DFT results

DFT (r2SCAN) run on S/Mo(110) at a coverage of 4.8 atoms/nm², recoil ejection of Mo from the surface, out-of-plane outward kick to Mo, surface bonds 10 Mo-Mo and 1 Mo-S, 1.83 Å below the highest atom, 0.84 nm² cell, T 0 K finished: ⟨d(Mo-Mo)⟩ to the surface before the kick = 2.88 angstrom, initial length of the Mo–S bond to the surface = 2.70 angstrom, Bader charge on the kicked Mo atom before the kick = 0.22 e, mean Bader charge ⟨q_Mo⟩ of its bonding partners before the recoil = 0.16 e, mean Bader charge ⟨q_S⟩ of its bonding partners before the recoil = -0.81 e